Calculated properties

Q: What does r2SCAN give for TiZr₃In₃S₈ (space group R3̄m, no. 166)?
A: The mean Bader atomic volume of indium is 27.4 Å^3, the mean Bader atomic volume of zirconium is 12.9 Å^3, the mean Bader atomic volume of titanium is 9.8 Å^3 and the mean Bader atomic volume of sulfur is 26.6 Å^3.

Q: What does r2SCAN+rVV10 give for RaGdCuSe3 (space group Cmcm)?
A: The effective mass of electrons is 0.58 m_e.

Task: estimate the r2SCAN result for GaIrMnCr (space group F4̄3m, no. 216).
Answer: real dielectric function ε_1(633 nm) 7.8 and imaginary part of the dielectric constant at a wavelength of 633 nm 24

Q: What does r2SCAN shifted to the HSE06 gap give for PuMgBa₂O₆ (space group Fm3̄m, no. 225)?
A: The α_dir(589 nm) is 0.00 per μm and the maximum theoretical PV efficiency for a 0.5-micrometer-thick absorber (direct absorption only) is 4.3 %.

Q: What does r2SCAN give for Pt₉RhMg₂ (space group P4/mmm, no. 123)?
A: The mean Bader atomic volume of magnesium is 4.9 Å^3, the mean Bader atomic volume of rhodium is 13.4 Å^3 and the mean Bader atomic volume of platinum is 17.6 Å^3.

Q: What does r2SCAN give for NbLiRbF₆ (space group P3̄1c, no. 163)?
A: The magnetic moment on the niobium atom is 0.49 μ_B.

Q: What does r2SCAN give for CuNiCoHf (space group Pmmm, no. 47)?
A: The C_abs/V of a small sphere in water (400–700 nm) is 9.2 μm²/μm³ and the C_abs/V of a small sphere in water (700–1350 nm) is 2.0 μm²/μm³.

Task: estimate the r2SCAN result for La6Mg5Ga (space group Cmmm).
Answer: minimum lanthanum–gallium bond distance d_min 3.29 angstrom and minimum lanthanum–magnesium bond distance d_min 3.36 angstrom